monoclinic hafnia (P2_1/c), Zr_Hf–La_Hf pair by r²SCAN -> pairing energy for La_Hf[0] + Zr_Hf[0] ⇌ (La_Hf-Zr_Hf)[0] (isolated defects minus complex) 0.01 eV, pairing energy for La_Hf[-1] + Zr_Hf[0] ⇌ (La_Hf-Zr_Hf)[-1] (isolated defects minus complex) 0.01 eV
low quartz (silicon dioxide), N_O–Mg_Si pair by r²SCAN (remark: Mg_Si–N_O can rearrange into a lower defect; the host may rearrange around Mg_Si(+1); a lower state of Mg_Si(+1) may be missing) -> pairing energy for Mg_Si[+1] + N_O[+1] ⇌ (Mg_Si-N_O)[+2] (isolated defects minus complex) 4.23 eV
m-zirconium dioxide, Nb_Zr–La_Zr pair by HSE06 (remark: the host may rearrange around La_Zr–Nb_Zr(+2); the host may rearrange around La_Zr(+2)) -> pairing energy for Fermi level at the host's own trapped hole's level (isolated defects minus complex) 0.05 eV
alpha-Al2O3 (R-3c), Ga on Al's site next to N on O's site by HSE06 -> pairing energy for EF = Ev + Eg/2 (isolated defects minus complex) 0.33 eV, pairing energy for neutral pair from neutral constituents (isolated defects minus complex) 0.11 eV
monoclinic HZO (Pc), V_O–Si_Hf pair, ordered arrangement of the alloy atoms by HSE06 (remark: some electrons of Si_Hf(-2) may be the host's own) -> pairing energy for Si_Hf[-2] + V_O[0] ⇌ (Si_Hf-V_O)[-2] (isolated defects minus complex) 1.02 eV
beta-Ga2O3 (C2/m), Fe on Ga's site next to Hf on Ga's site by r²SCAN -> pairing energy for Fe_Ga[0] + Hf_Ga[+1] ⇌ (Fe_Ga-Hf_Ga)[+1] (isolated defects minus complex) 0.06 eV, pairing energy for Fe_Ga[-1] + Hf_Ga[+1] ⇌ (Fe_Ga-Hf_Ga)[0] (isolated defects minus complex) 0.63 eV
diamond cubic silicon (Fd-3m), H_i–In_Si pair by HSE06 -> pairing energy for In_Si[-1] + H_i[+1] ⇌ (In_Si-H_i)[0] (isolated defects minus complex) 0.98 eV
wurtzite gallium(III) nitride, Be_i–B_Ga pair by r²SCAN -> pairing energy for B_Ga[0] + Be_i[+2] ⇌ (B_Ga-Be_i)[+2] (isolated defects minus complex) 0.98 eV
wurtzite aluminum nitride (P6_3mc), N_i–Hf_Al pair by HSE06 -> pairing energy for p-type limit, EF = Ev (isolated defects minus complex) -1.30 eV, pairing energy for EF = Ev + Eg/2 (isolated defects minus complex) 1.63 eV, pairing energy for n-type limit, EF = Ec (isolated defects minus complex) 2.14 eV, pairing energy for neutral pair from neutral constituents (isolated defects minus complex) 3.86 eV
3C-silicon carbide (F-43m), P_Si–N_C pair by HSE06 -> pairing energy for N_C[+1] + P_Si[+1] ⇌ (N_C-P_Si)[+2] (isolated defects minus complex) -1.10 eV, pairing energy for N_C[+1] + P_Si[+1] + 2 e⁻ ⇌ (N_C-P_Si)[0] (isolated defects minus complex) -0.59 eV